crystal	space group	system	method	off-diagonal fraction κOD/κL at room temperature (phonon Boltzmann transport, MLFF) [%]	Γ_4ph/Γ_total of heat-carrying modes (300 K, BTE, ML potential) [%]	phonon mean-free-path at a normalised accumulated thermal conductivity of 0.5 at room temperature (Peierls–Boltzmann equation, ML interatomic potential) [nm]	300 K lattice thermal conductivity (LTC) along a from the Peierls–Boltzmann equation using a machine-learned potential [W/m·K]	MLIP-BTE κl ∥ b at room temperature [W/m·K]	lattice thermal conductivity along the c axis at room temperature (BTE, MLIP) [W/m·K]
GaInAuAgTe3Se	P1, #1	temperature: 300	Boltzmann equation in PET-MAD, on a structure that the potential relaxed and DFT didn't	20.42	21.8	13.5	0.41	0.45	0.43